Relaxed structures from a DFT study of Zr(CH3O)(MeCp)2 adsorbed on Si-terminated ZrSi2(021) (axes c < a < b)

They can include metastable forms and reference structures, such as a clean host or a free molecule. Learned potentials proposed many of the starting structures, and made any amorphous part.

A slab (C13H17OSi60Zr31), relaxed in rev-vdW-DF2 with the first 50 atoms held:
122
Lattice="12.395 0 0 -1.3933 12.3164 0 0 0 27.5" pbc="T T F"
Si 7.082 2.377 6
Si 4.324 4.841 6
Si 1.566 7.304 6
Si 11.204 9.767 6
Si 8.446 12.23 6
Si 2.045 2.289 6.352
Si 11.682 4.753 6.352
Si 8.925 7.216 6.352
Si 6.167 9.679 6.352
Si 3.409 12.143 6.352
Zr 0.223 0.25 7.045
Zr 9.861 2.713 7.045
Zr 7.103 5.177 7.045
Zr 4.345 7.64 7.045
Zr 1.588 10.103 7.045
Zr 7.454 0.019 7.301
Zr 4.696 2.482 7.301
Zr 1.939 4.946 7.301
Zr -0.819 7.409 7.301
Zr 8.818 9.872 7.301
Si 2.875 0.443 7.993
Si 0.117 2.906 7.993
Si 9.754 5.369 7.993
Si 6.997 7.833 7.993
Si 4.239 10.296 7.993
Si 10.233 0.355 8.345
Si 7.476 2.818 8.345
Si 4.718 5.282 8.345
Si 1.96 7.745 8.345
Si -0.797 10.208 8.345
Si 5.992 1.158 9.291
Si 3.235 3.621 9.291
Si 0.477 6.085 9.291
Si 10.114 8.548 9.291
Si 7.357 11.011 9.291
Si 0.956 1.07 9.642
Si 10.593 3.533 9.642
Si 7.835 5.997 9.642
Si 5.078 8.46 9.642
Si 2.32 10.923 9.642
Zr 8.771 1.494 10.335
Zr 6.014 3.957 10.335
Zr 3.256 6.421 10.335
Zr 0.499 8.884 10.335
Zr 10.136 11.347 10.335
Zr 3.607 1.263 10.591
Zr 0.849 3.726 10.591
Zr 10.487 6.189 10.591
Zr 7.729 8.653 10.591
Zr 4.971 11.116 10.591
Si 11.441 1.699 11.277
Si 8.675 4.161 11.262
Si 5.914 6.623 11.269
Si 3.159 9.084 11.266
Si 0.401 11.559 11.257
Si 6.404 1.62 11.661
Si 3.636 4.077 11.667
Si 0.889 6.533 11.67
Si 10.525 9.013 11.652
Si 7.767 11.473 11.658
Si 2.17 2.44 12.589
Si 9.06 7.379 12.597
Si 6.306 9.832 12.597
Si 3.549 12.297 12.597
Si 11.835 4.891 12.657
Si 9.473 2.289 13.019
Si 6.717 4.738 13.006
Si 3.958 7.194 13.03
Si 1.193 9.707 12.986
Si 10.86 12.132 13.002
Zr 7.636 0.221 13.647
Zr 4.869 2.684 13.645
Zr -0.638 7.638 13.633
Zr 8.999 10.069 13.637
Zr 2.132 5.131 13.673
Zr 9.399 4.987 13.837
Zr 2.525 0.08 13.854
Zr -0.218 2.506 13.9
Zr 6.646 7.434 13.865
Zr 3.888 9.909 13.855
Si 10.386 0.475 14.452
Si 7.629 3.01 14.539
Si 4.894 5.413 14.513
Si 2.063 7.957 14.454
Si -0.631 10.396 14.538
Si 5.112 0.163 14.932
Si 9.222 7.565 14.937
Si 6.467 10.008 14.931
Si -0.452 5.182 15.024
Si 2.335 2.555 15.091
H 10.389 2.678 16.227
H 3.026 6.345 16.41
O 2.519 2.692 16.893
H -0.062 0.97 16.968
C 10.998 2.752 17.127
H 0.56 7.236 17.056
H 9.647 5.27 17.164
Zr 0.816 4.054 17.267
C 2.442 6.036 17.274
H 4.089 1.423 17.376
H 4.605 4.177 17.432
H 2.457 0.698 17.528
C 11.996 1.836 17.538
C 1.147 6.521 17.628
C 3.049 1.617 17.68
C 10.823 3.739 18.143
C 9.783 4.816 18.158
C 2.922 5.199 18.315
C 4.294 4.613 18.393
H 8.807 4.399 18.456
H 5.019 5.407 18.632
H 3.024 1.91 18.738
C 0.067 2.252 18.815
H 10.034 5.619 18.867
C 0.805 5.943 18.869
C 11.717 3.4 19.192
H 4.367 3.846 19.176
C 1.892 5.105 19.283
H 0.815 1.75 19.424
H -0.108 6.134 19.425
H 11.802 3.926 20.14
H 1.951 4.543 20.214

A slab (C13H17OSi60Zr31), relaxed in rev-vdW-DF2 with the first 50 atoms held:
122
Lattice="12.395 0 0 -1.3933 12.3164 0 0 0 27.5" pbc="T T F"
Si 7.082 2.377 6
Si 4.324 4.841 6
Si 1.566 7.304 6
Si 11.204 9.767 6
Si 8.446 12.23 6
Si 2.045 2.289 6.352
Si 11.682 4.753 6.352
Si 8.925 7.216 6.352
Si 6.167 9.679 6.352
Si 3.409 12.143 6.352
Zr 0.223 0.25 7.045
Zr 9.861 2.713 7.045
Zr 7.103 5.177 7.045
Zr 4.345 7.64 7.045
Zr 1.588 10.103 7.045
Zr 7.454 0.019 7.301
Zr 4.696 2.482 7.301
Zr 1.939 4.946 7.301
Zr -0.819 7.409 7.301
Zr 8.818 9.872 7.301
Si 2.875 0.443 7.993
Si 0.117 2.906 7.993
Si 9.754 5.369 7.993
Si 6.997 7.833 7.993
Si 4.239 10.296 7.993
Si 10.233 0.355 8.345
Si 7.476 2.818 8.345
Si 4.718 5.282 8.345
Si 1.96 7.745 8.345
Si -0.797 10.208 8.345
Si 5.992 1.158 9.291
Si 3.235 3.621 9.291
Si 0.477 6.085 9.291
Si 10.114 8.548 9.291
Si 7.357 11.011 9.291
Si 0.956 1.07 9.642
Si 10.593 3.533 9.642
Si 7.835 5.997 9.642
Si 5.078 8.46 9.642
Si 2.32 10.923 9.642
Zr 8.771 1.494 10.335
Zr 6.014 3.957 10.335
Zr 3.256 6.421 10.335
Zr 0.499 8.884 10.335
Zr 10.136 11.347 10.335
Zr 3.607 1.263 10.591
Zr 0.849 3.726 10.591
Zr 10.487 6.189 10.591
Zr 7.729 8.653 10.591
Zr 4.971 11.116 10.591
Si 11.436 1.706 11.31
Si 8.673 4.162 11.264
Si 5.912 6.625 11.266
Si 3.16 9.083 11.262
Si 0.404 11.548 11.261
Si 6.414 1.617 11.645
Si 0.88 6.534 11.648
Si 10.526 9.016 11.647
Si 3.629 4.067 11.668
Si 7.766 11.468 11.653
Si 11.81 4.87 12.585
Si 9.063 7.38 12.592
Si 6.306 9.835 12.595
Si 3.557 12.296 12.586
Si 2.142 2.427 12.668
Si 6.724 4.758 13.005
Si 3.956 7.216 13.005
Si 1.228 9.667 12.991
Si 10.865 12.158 13.013
Si 9.489 2.306 13.059
Zr 7.629 0.225 13.633
Zr 4.918 2.684 13.626
Zr 2.107 5.162 13.637
Zr -0.64 7.626 13.605
Zr 9.003 10.073 13.634
Zr 2.547 0.034 13.835
Zr 9.406 5.003 13.858
Zr 6.648 7.45 13.857
Zr 3.893 9.908 13.856
Zr -0.203 2.511 14.158
Si 10.328 0.445 14.424
Si 7.613 3.01 14.526
Si 4.864 5.463 14.504
Si 2.106 7.92 14.524
Si -0.628 10.346 14.464
Si 5.128 0.161 14.918
Si -0.436 5.182 14.885
Si 9.227 7.567 14.93
Si 6.464 10.017 14.932
Si 2.549 2.644 15.02
O 11.915 2.482 16.413
H 1.224 11.807 16.477
H 9.985 3.23 16.601
H 2.196 5.489 16.606
H 10.932 11.935 16.756
H 10.182 1.502 17.018
C 10.656 2.498 17.083
H 4.728 4.106 17.058
C 0.677 12.26 17.306
Zr 1.354 2.395 17.435
C 1.982 4.902 17.498
C -0.726 12.261 17.488
H -0.226 5.147 17.728
H 4.715 0.938 17.862
H 10.787 2.776 18.143
C 4.448 4.269 18.109
C 0.715 4.756 18.11
C 2.964 4.248 18.305
H 4.855 5.252 18.397
C 2.692 0.477 18.476
C 4.165 0.557 18.736
H 4.945 3.505 18.724
C 0.397 0.492 18.765
H 3.176 11.872 18.959
H 11.809 0.625 19.212
C 0.883 3.981 19.286
C 1.645 0.792 19.381
C 2.276 3.69 19.408
H 4.387 1.204 19.596
H 0.106 3.708 19.997
H 2.752 3.16 20.228
H 1.775 1.177 20.389

A slab (C13H17OSi60Zr31), relaxed in rev-vdW-DF2 with the first 50 atoms held:
122
Lattice="12.395 0 0 -1.3933 12.3164 0 0 0 27.5" pbc="T T F"
Si 7.082 2.377 6
Si 4.324 4.841 6
Si 1.566 7.304 6
Si 11.204 9.767 6
Si 8.446 12.23 6
Si 2.045 2.289 6.352
Si 11.682 4.753 6.352
Si 8.925 7.216 6.352
Si 6.167 9.679 6.352
Si 3.409 12.143 6.352
Zr 0.223 0.25 7.045
Zr 9.861 2.713 7.045
Zr 7.103 5.177 7.045
Zr 4.345 7.64 7.045
Zr 1.588 10.103 7.045
Zr 7.454 0.019 7.301
Zr 4.696 2.482 7.301
Zr 1.939 4.946 7.301
Zr -0.819 7.409 7.301
Zr 8.818 9.872 7.301
Si 2.875 0.443 7.993
Si 0.117 2.906 7.993
Si 9.754 5.369 7.993
Si 6.997 7.833 7.993
Si 4.239 10.296 7.993
Si 10.233 0.355 8.345
Si 7.476 2.818 8.345
Si 4.718 5.282 8.345
Si 1.96 7.745 8.345
Si -0.797 10.208 8.345
Si 5.992 1.158 9.291
Si 3.235 3.621 9.291
Si 0.477 6.085 9.291
Si 10.114 8.548 9.291
Si 7.357 11.011 9.291
Si 0.956 1.07 9.642
Si 10.593 3.533 9.642
Si 7.835 5.997 9.642
Si 5.078 8.46 9.642
Si 2.32 10.923 9.642
Zr 8.771 1.494 10.335
Zr 6.014 3.957 10.335
Zr 3.256 6.421 10.335
Zr 0.499 8.884 10.335
Zr 10.136 11.347 10.335
Zr 3.607 1.263 10.591
Zr 0.849 3.726 10.591
Zr 10.487 6.189 10.591
Zr 7.729 8.653 10.591
Zr 4.971 11.116 10.591
Si 11.43 1.699 11.263
Si 8.67 4.162 11.267
Si 5.918 6.619 11.263
Si 3.163 9.087 11.263
Si 0.407 11.559 11.312
Si 3.634 4.069 11.647
Si 0.887 6.55 11.647
Si 7.776 11.469 11.645
Si 6.386 1.603 11.665
Si 10.521 9.004 11.652
Si 2.166 2.391 12.57
Si 11.819 4.914 12.594
Si 9.061 7.37 12.595
Si 6.309 9.832 12.587
Si 3.507 12.288 12.678
Si 9.482 2.295 13.007
Si 6.716 4.749 13.012
Si 3.983 7.204 12.992
Si 1.227 9.694 13.018
Si 10.853 12.163 13.058
Zr 7.678 0.223 13.624
Zr 4.861 2.705 13.624
Zr 2.117 5.155 13.607
Zr -0.638 7.608 13.631
Zr 8.991 10.078 13.632
Zr 3.906 9.894 13.846
Zr -0.231 2.537 13.862
Zr 9.405 4.988 13.859
Zr 6.648 7.444 13.857
Zr 2.569 0.031 14.194
Si -0.714 10.3 14.412
Si 10.374 0.546 14.53
Si 7.627 2.993 14.516
Si 4.859 5.457 14.522
Si 2.12 7.874 14.456
Si 2.326 2.695 14.863
Si -0.411 5.103 14.932
Si 9.218 7.555 14.932
Si 6.488 10.012 14.919
Si 5.324 0.212 15.03
H 3.374 9.339 16.353
O 0.935 12.223 16.461
H 4.989 3.146 16.603
H -1.053 11.667 16.713
H 0.505 9.558 16.925
H 0.694 1.08 17.004
C 1.08 0.053 17.138
C 3.359 9.922 17.278
H 7.418 1.996 17.377
H 2.44 2.81 17.444
Zr 4.182 0.096 17.473
C 4.669 2.608 17.496
H 5.471 10.647 17.489
C 3.337 2.456 17.948
C 0.907 9.337 17.926
C 4.468 10.563 17.903
H 0.998 8.241 17.998
C 2.238 9.98 18.146
H -0.194 12.16 18.215
C 7.046 2.041 18.412
C 5.549 2.028 18.458
H 0.173 9.664 18.677
H 7.436 2.972 18.857
H 7.479 1.199 18.973
C 3.368 1.757 19.18
C 4.035 11.026 19.161
C 2.65 10.703 19.3
C 4.733 1.525 19.504
H 2.509 1.499 19.797
H 4.66 11.519 19.898
H 2.027 10.907 20.17
H 5.091 1.059 20.417

A slab (C13H17OSi60Zr31), relaxed in rev-vdW-DF2 with the first 50 atoms held:
122
Lattice="12.395 0 0 -1.3933 12.3164 0 0 0 27.5" pbc="T T F"
Si 7.082 2.377 6
Si 4.324 4.841 6
Si 1.566 7.304 6
Si 11.204 9.767 6
Si 8.446 12.23 6
Si 2.045 2.289 6.352
Si 11.682 4.753 6.352
Si 8.925 7.216 6.352
Si 6.167 9.679 6.352
Si 3.409 12.143 6.352
Zr 0.223 0.25 7.045
Zr 9.861 2.713 7.045
Zr 7.103 5.177 7.045
Zr 4.345 7.64 7.045
Zr 1.588 10.103 7.045
Zr 7.454 0.019 7.301
Zr 4.696 2.482 7.301
Zr 1.939 4.946 7.301
Zr -0.819 7.409 7.301
Zr 8.818 9.872 7.301
Si 2.875 0.443 7.993
Si 0.117 2.906 7.993
Si 9.754 5.369 7.993
Si 6.997 7.833 7.993
Si 4.239 10.296 7.993
Si 10.233 0.355 8.345
Si 7.476 2.818 8.345
Si 4.718 5.282 8.345
Si 1.96 7.745 8.345
Si -0.797 10.208 8.345
Si 5.992 1.158 9.291
Si 3.235 3.621 9.291
Si 0.477 6.085 9.291
Si 10.114 8.548 9.291
Si 7.357 11.011 9.291
Si 0.956 1.07 9.642
Si 10.593 3.533 9.642
Si 7.835 5.997 9.642
Si 5.078 8.46 9.642
Si 2.32 10.923 9.642
Zr 8.771 1.494 10.335
Zr 6.014 3.957 10.335
Zr 3.256 6.421 10.335
Zr 0.499 8.884 10.335
Zr 10.136 11.347 10.335
Zr 3.607 1.263 10.591
Zr 0.849 3.726 10.591
Zr 10.487 6.189 10.591
Zr 7.729 8.653 10.591
Zr 4.971 11.116 10.591
Si 11.441 1.7 11.277
Si 8.673 4.163 11.265
Si 5.916 6.622 11.272
Si 3.159 9.084 11.264
Si 0.402 11.559 11.255
Si 6.403 1.621 11.661
Si 3.637 4.077 11.665
Si 0.886 6.532 11.668
Si 10.523 9.012 11.652
Si 7.767 11.472 11.658
Si 2.169 2.438 12.584
Si 9.057 7.377 12.598
Si 6.307 9.831 12.597
Si 3.549 12.297 12.597
Si 11.832 4.893 12.665
Si 9.47 2.295 13.016
Si 6.701 4.741 13.028
Si 3.968 7.191 13.016
Si 1.191 9.707 12.989
Si 10.861 12.134 13
Zr 7.635 0.221 13.647
Zr 4.867 2.683 13.642
Zr -0.638 7.639 13.631
Zr 9 10.068 13.639
Zr 2.128 5.136 13.662
Zr 9.397 4.987 13.842
Zr 2.527 0.079 13.856
Zr -0.216 2.509 13.901
Zr 6.643 7.433 13.869
Zr 3.89 9.908 13.852
Si 10.377 0.473 14.435
Si 2.085 7.941 14.432
Si 7.628 3.007 14.542
Si 4.858 5.426 14.543
Si -0.638 10.404 14.534
Si 5.111 0.161 14.933
Si 9.22 7.563 14.937
Si 6.466 10.008 14.933
Si -0.446 5.186 15.042
Si 2.334 2.557 15.074
H 10.358 2.697 16.215
H 2.642 6.678 16.595
H 0.02 7.834 16.57
H -0.034 0.964 16.755
O 2.515 2.78 16.858
C 10.992 2.699 17.101
Zr 0.776 4.049 17.313
C 12.021 1.772 17.401
H 4.391 2.037 17.352
H 9.637 5.192 17.382
C 2.196 6.202 17.465
H 3.024 0.913 17.64
C 3.346 1.966 17.693
C 0.021 7.659 17.656
C 0.926 6.533 18.04
H 11.379 7.482 17.978
H 3.796 4.787 18.072
H 0.369 8.598 18.122
C 10.829 3.587 18.206
C 9.784 4.653 18.331
C 2.824 5.231 18.274
H 8.813 4.207 18.6
C 0.117 2.078 18.699
H 3.269 2.328 18.728
H 10.041 5.386 19.109
H 0.896 1.54 19.234
C 11.751 3.166 19.202
C 0.779 5.717 19.186
C 1.945 4.901 19.333
H -0.063 5.765 19.871
H 2.135 4.197 20.139
H 11.847 3.595 20.196
